Zn8S6TeSe in Pm, #6
functional: optB88-vdW
directionally averaged hole effective mass (harmonic mean): 0.316 mₑ

Ga4Al2PSb5 in P3m1, Mg substituting for Ga (site 4 of 4), 1 in 12
functional: HSE06
remark: doubtful: it includes the strain energy of another functional's geometry
substitutional energy: 0.4 eV

Hf3TiS4Se4, nanosheet
functional: HISS
calculated max. energy gap near E_F: 1.541 eV
calculated ε(lowest unoccupied) − ε(highest occupied): 1.541 eV

MgAg2GeS4 in Pmn21, #31, lead incorporated on the silver sublattice (PbAg), 6.25% Pb
functional: r²SCAN
length of lattice vector a: 7.690 Å
unit-cell parameter b: 7.135 Å
cell parameter along the c axis: 6.616 Å
average of the 4 shortest interatomic distances from the doping site: 2.825 Å
change in cell volume per atom: 1.457 %

In6P2As3Sb in P3m1, #156, tin incorporated on the phosphorus sublattice (SnP) (site 1 of 2), 1 in 6
functional: HSEsol
density of states within about 0.4 eV of the Fermi energy: 0.380 states/eV per atom

Mg2Hg4S2TeSe3 in Cm, #8
functional: LDA
remark: doubtful: it includes the strain energy of another functional's geometry
energy of mixing ΔE_mix (reference states: MgHg2STe2 and MgHg2SSe2, both in space group P3m1): -5.391 meV atom⁻¹

zircon-type ScVO4 in I41/amd, Zn substituting for V, 1 in 6
functional: PBEsol+SOC
total spin moment per cell: 2.998 μ_B
largest local spin magnetic moment μ_spin: 0.474 μ_B
largest single-atom μ_orb (magnitude): 0.010 μ_B

(010)-oriented RbK2I3 surface in Immm, #71, 10.7 Å film
functional: r²SCAN
surface energy: 0.1 J/m²

(110)-oriented Ti2MoAu surface in Fm-3m, #225, 11.1 Å film
functional: TM
workfunction: 4.5 eV

YAlO3 in Pnma, Cr substituting for Al, 1 in 8
functional: r2SCAN-L
total spin moment per cell: 3 μ_B
largest local spin magnetic moment μ_spin: 2.697 μ_B

Ba2Ag4Zn3Ga in P-4m2, #115, neutral vacant silver site (VAg) (site 1 of 3), 30-atom cell, from the pure elements
functional: vdW-DF2
remark: doubtful: it includes the strain energy of another functional's geometry
E_f: 0.1 eV

antarcticite (CaH12O6Cl2), nitrogen incorporated on the oxygen sublattice (NO) (3-fold site), 1 in 12
functional: HSE06
substitutional energy: 4.3 eV

Ba6SbAsCl2Br4 in I4/mmm, #139
functional: HSE06
ρ_calc: 3.985 g/cm³
mean nearest-neighbour distance: 3.289 Å
length of lattice vector a: 9.358 Å
cell parameter along the c axis: 13.43 Å
mean separation ⟨d⟩ between arsenic and its 6 closest neighbors: 3.261 Å
mean separation ⟨d⟩ between antimony and its 6 closest neighbors: 3.388 Å

Ba3Mg4Au4 in Immm, #71, neutral vacant gold site (VAu) (next to 3 Ba and 6 Mg), 33-atom cell
functional: r²SCAN
mean outward NN displacement Δr around the defect: 0.038 Å
largest displacement of a host atom: 0.110 Å

ScCuIn in P-62m, (10-10) surface, 19.0 Å film
functional: LDA
remark: doubtful
density of states within about 0.2 eV of the Fermi energy: 0.568 states/eV per atom

Ag4HgGe2S7 in Cc, #9
functional: DD-r2SCANH
calculated max. energy gap near E_F: 1.785 eV
calculated ε(lowest unoccupied) − ε(highest occupied): 1.785 eV

HfGaAl in P4/nmm, (001) surface, 7.0 Å film
functional: optB88-vdW
density of states within about 0.2 eV of the Fermi energy: 0.885 states/eV per atom

GdFe2B2 in I4/mmm, #139
functional: PBEsol
calculated bandgap energy: 0.0 eV

Ca2Pt3ZnSi4 in C222
functional: HSEsol
density of states within about 0.4 eV of the Fermi energy: 0.316 states/eV per atom

Ge7Si3 in Cm, neutral Ge vacancy (site 2 of 7), 30-atom cell
functional: HSE06
calculated ε(lowest unoccupied) − ε(highest occupied): 0.000 eV

(100)-oriented UPS surface in P4/nmm, #129, 9.3 Å film
functional: PBEsol
density of states within about 0.2 eV of the Fermi energy: 1.788 states/eV per atom
spin polarization around the Fermi energy: 78.40 %
largest local spin magnetic moment μ_spin: 1.922 μ_B

AgCd2GaO4 in I-42m, (100) surface, 12.8 Å film
functional: SevenNet-l3i5 (machine-learned potential)
surface energy: 1.0 J/m²

(100)-oriented Fe6Ga2Al surface in C2/m, #12, 3.9 Å film
functional: HSE06
remark: doubtful: the cells may differ in a second way, such as a distortion that only some of them made, so their differences needn't come from the stated change
density of states within about 0.2 eV of the Fermi energy: 0.291 states/eV per atom
spin polarization around the Fermi energy: -4.60 %

Pd4Pt2AlIn in I4/mmm, #139
functional: HSE06
mean atomic volume: 15 Å3/atom

Ca4SiGeO8 in Cmmm, #65
functional: PBEsol
mean atomic volume: 11 Å3/atom

(100)-oriented Nb2Pd surface in Fmmm, #69, 5.4 Å film
functional: HISS+SOC
density of states within about 0.2 eV of the Fermi energy: 0.501 states/eV per atom

Cs2ZnP2Se6 in P-1, #2, iodine incorporated on the selenium sublattice (ISe) (site 1 of 6), 1 in 24
functional: r²SCAN
calculated max. energy gap near E_F: 1.152 eV
calculated ε(lowest unoccupied) − ε(highest occupied): 0.511 eV

MoRu5Co in P3m1, #156
functional: PBEsol
elastic stiffness c13: 181.9 GPa
elastic stiffness c33: 595.6 GPa
elastic stiffness c44: 159.5 GPa
largest local spin magnetic moment μ_spin: 1.202 μ_B
Hill-averaged Poisson ratio: 0.271

Ca5CoO6 in C2/m, #12, neutral interstitial calcium (Ca_i), 36-atom cell
functional: PBEsol+DMFT
long-time d-shell moment in the paramagnet (maximum over sites): 2.917 μ_B
largest equal-time local magnetic moment of any d shell: 2.934 μ_B

ScTi3In3 in P63/m, (10-11) surface, 7.8 Å film
functional: r²SCAN
workfunction: 4.0 eV

MgLaCuZn in F-43m, #216, neutral copper-on-magnesium antisite defect (CuMg), 32-atom cell
functional: r²SCAN
mean outward NN displacement Δr around the defect: -0.057 Å
largest displacement of a host atom: 0.067 Å

(11-20)-oriented ZnInAsSe surface in R3m, #160, 4.2 Å film
functional: r2SCAN+SOC
E_vac − E_CBM: 3.4 eV